Ta2O4IBr in Amm2 by r2SCAN+rVV10 → mass density 7.27 g/cc, energy relative to the most stable decomposition products 2 meV/atom, atomisation energy per atom 6.33 eV atom⁻¹
CuF6KMn in Pccm, element: Mn by PBEsol+U+V → mean Hubbard parameter U from linear-response calculations 6.43 eV, mean extended Hubbard parameter V for metal–ligand pairs (linear response) 1.60 eV, d character of the VBM (PBEsol+U+V) 37 %